Simulation summary

With DFT-r2SCAN, we obtain for MgZn6Ga8 (space group R-3) a nearest-neighbour bond length d(Zn–Ga) of 2.58 Å and a nearest-neighbour bond length d(Mg–Zn) of 2.86 Å.
Calculations on Sc6AgTe2 (space group #189) with DFT-r2SCAN yield a nearest-neighbour bond length d(Sc–Ag) of 2.76 Å and a nearest-neighbour bond length d(Sc–Te) of 2.98 Å.
With r²SCAN+rVV10, we obtain for Cs4UNp3Se8 (space group R-3m) a nearest-neighbour bond length d(U–Se) of 2.96 Å, a nearest-neighbour bond length d(Np–Se) of 2.97 Å and a nearest-neighbour bond length d(Cs–Se) of 3.59 Å.
Calculations on YNiAl (space group #62) with DFT-r2SCAN yield a nearest-neighbour bond length d(Ni–Al) of 2.47 Å and a nearest-neighbour bond length d(Y–Ni) of 2.77 Å.
Calculations on Sr6PdBi2 (space group #189) with r²SCAN+rVV10 yield a nearest-neighbour bond length d(Sr–Pd) of 3.25 Å and a nearest-neighbour bond length d(Sr–Bi) of 3.43 Å.
Calculations on BaMgPd (space group #63) with r²SCAN+rVV10 yield a nearest-neighbour bond length d(Mg–Pd) of 2.69 Å and a nearest-neighbour bond length d(Ba–Pd) of 3.33 Å.
With DFT-r2SCAN, we obtain for PrCoAl4 (space group #51) a nearest-neighbour bond length d(Co–Al) of 2.29 Å and a nearest-neighbour bond length d(Pr–Co) of 3.00 Å.
Calculations on RbV2WO8 (space group #12) with r²SCAN+U yield a nearest-neighbour bond length d(V–O) of 1.61 Å, a nearest-neighbour bond length d(W–O) of 1.93 Å and a nearest-neighbour bond length d(Rb–O) of 3.01 Å.
Calculations on Ti10O13 (space group C2/m) with r²SCAN+U yield a nearest-neighbour bond length d(Ti–O) of 2.02 Å.
Calculations on ZrRh2 (space group #12) with DFT-r2SCAN yield a nearest-neighbour bond length d(Zr–Rh) of 2.73 Å.
Calculations on MgIn5Ga4 (space group #123) with DFT-r2SCAN yield a nearest-neighbour bond length d(In–Ga) of 3.07 Å and a nearest-neighbour bond length d(Mg–In) of 3.14 Å.
Calculations on VPd4Pt3 (space group #59) with DFT-r2SCAN yield a nearest-neighbour bond length d(V–Pt) of 2.67 Å, a shortest Pt–Pt bond length of 2.68 Å, a nearest-neighbour bond length d(Pd–Pt) of 2.70 Å and a shortest Pd–Pd bond length of 2.75 Å.
Calculations on Pr2Mo2C3 (space group #14) with DFT-r2SCAN yield a nearest-neighbour bond length d(Mo–C) of 1.98 Å and a nearest-neighbour bond length d(Pr–C) of 2.60 Å.
Calculations on Er2Co3Si5 (space group C2/c) with DFT-r2SCAN yield a nearest-neighbour bond length d(Co–Si) of 2.23 Å and a nearest-neighbour bond length d(Er–Si) of 2.83 Å.
Calculations on C9H3BrOS2 (space group #2) with r²SCAN+rVV10 yield a nearest-neighbour bond length d(C–H) of 1.08 Å, a nearest-neighbour bond length d(C–O) of 1.22 Å, a shortest C–C bond length of 1.36 Å, a nearest-neighbour bond length d(C–S) of 1.71 Å and a nearest-neighbour bond length d(C–Br) of 1.88 Å.
Calculations on CoTh2I2 (space group #12) with r²SCAN+rVV10 yield a nearest-neighbour bond length d(Co–Th) of 2.52 Å and a nearest-neighbour bond length d(Th–I) of 3.28 Å.
Calculations on RbAgCl2 (space group #63) with r²SCAN+rVV10 yield a nearest-neighbour bond length d(Ag–Cl) of 2.54 Å and a nearest-neighbour bond length d(Rb–Cl) of 3.28 Å.
With DFT-r2SCAN, we obtain for MgCu5Zn4 (space group P4/mmm) a nearest-neighbour bond length d(Cu–Zn) of 2.51 Å and a nearest-neighbour bond length d(Mg–Cu) of 2.71 Å.
With DFT-r2SCAN, we obtain for Ti2Au2Ga (space group #65) a nearest-neighbour bond length d(Ti–Ga) of 2.77 Å and a nearest-neighbour bond length d(Ti–Au) of 2.81 Å.
Calculations on Sr2RhInN (space group P4/mmm) with DFT-r2SCAN yield a nearest-neighbour bond length d(Rh–N) of 1.90 Å, a nearest-neighbour bond length d(Sr–N) of 2.77 Å and a nearest-neighbour bond length d(Sr–In) of 3.36 Å.
Calculations on Ba2AuSnSe5 (space group #36) with r²SCAN+rVV10 yield a nearest-neighbour bond length d(Au–Se) of 2.46 Å, a nearest-neighbour bond length d(Sn–Se) of 2.64 Å and a nearest-neighbour bond length d(Ba–Se) of 3.22 Å.
With r²SCAN+rVV10, we obtain for Rb3Bi2PuS6 (space group #12) a nearest-neighbour bond length d(Pu–S) of 2.82 Å, a nearest-neighbour bond length d(Bi–S) of 2.85 Å and a nearest-neighbour bond length d(Rb–S) of 3.30 Å.
Calculations on (H3O)2GeF6·2H2O (space group #14) with r²SCAN+rVV10 yield a nearest-neighbour bond length d(O–H) of 0.98 Å, a nearest-neighbour bond length d(H–F) of 1.58 Å and a nearest-neighbour bond length d(Ge–F) of 1.78 Å.
With r²SCAN+rVV10, we obtain for C14H15N5S2 (space group P-1) a nearest-neighbour bond length d(H–N) of 1.01 Å, a nearest-neighbour bond length d(C–H) of 1.08 Å, a nearest-neighbour bond length d(C–N) of 1.30 Å, a shortest C–C bond length of 1.39 Å and a nearest-neighbour bond length d(C–S) of 1.66 Å.
Calculations on Sc4Mg5Zr4 (space group #87) with DFT-r2SCAN yield a shortest Mg–Mg bond length of 3.01 Å, a shortest Zr–Zr bond length of 3.07 Å and a nearest-neighbour bond length d(Sc–Zr) of 3.17 Å.
With DFT-r2SCAN, we obtain for Ag3ZnCr8Se16 (space group R3m) a nearest-neighbour bond length d(Zn–Se) of 2.46 Å, a nearest-neighbour bond length d(Cr–Se) of 2.51 Å and a nearest-neighbour bond length d(Ag–Se) of 2.54 Å.
With DFT-r2SCAN, we obtain for Yb3AuIn3Ge2 (space group P-62m) a nearest-neighbour bond length d(In–Ge) of 2.81 Å, a nearest-neighbour bond length d(Au–In) of 2.86 Å and a nearest-neighbour bond length d(Yb–Au) of 3.07 Å.
Calculations on Ca2MnPuO6 (space group #148) with r²SCAN+U yield a nearest-neighbour bond length d(Mn–O) of 1.93 Å, a nearest-neighbour bond length d(Pu–O) of 2.20 Å and a nearest-neighbour bond length d(Ca–O) of 2.34 Å.
Calculations on NiIn2SnO6 (space group #146) with r²SCAN+U yield a nearest-neighbour bond length d(Sn–O) of 2.04 Å, a nearest-neighbour bond length d(Ni–O) of 2.07 Å and a nearest-neighbour bond length d(In–O) of 2.11 Å.
With DFT-r2SCAN, we obtain for Cr3NiPt12 (space group #123) a nearest-neighbour bond length d(Ni–Pt) of 2.73 Å, a shortest Pt–Pt bond length of 2.73 Å and a nearest-neighbour bond length d(Cr–Pt) of 2.74 Å.
Calculations on CmMnPO (space group #129) with DFT-r2SCAN yield a nearest-neighbour distance d(Cm–O) of 2.31 Å and a nearest-neighbour bond length d(Mn–P) of 2.42 Å.
Calculations on AcGa (space group Cmcm) with DFT-r2SCAN yield a shortest Ga–Ga bond length of 2.67 Å and a nearest-neighbour bond length d(Ac–Ga) of 3.35 Å.